Computed values

m-zirconium oxide, substitutional S on the O site (S_O), on the O site with 3 Zr neighbours at a mean 2.09 Å, net spin 0 μB at charge +4 and 1 μB at charge +3
functional: HISS + one-dimensional multiphonon theory with HSE06 coupling
remark: it has rearranged away from the named sites; one charge is never the lowest (negative U); a lower electronic state was found; one vibration describes it poorly; the host also self-traps holes; the repulsion is overstated; depends on where the coupling is taken; such values missed their lab check badly, and real capture can be far faster
direct NMP hole capture cross section, 300 K, charge state +3: 6.4e-22 cm²

AlMe3 adsorbed on bare β-Si3N4(0001), coverage 0.67 per nm², intact
functional: r2SCAN+rVV10
remark: not checked against measurements; the surface is metastable, as it has a lower form; at best metastable, as a reacted form is lower in r2SCAN+rVV10
E(adsorbate/surface) − E(surface) − ½E(Al2Me6): -2.42 eV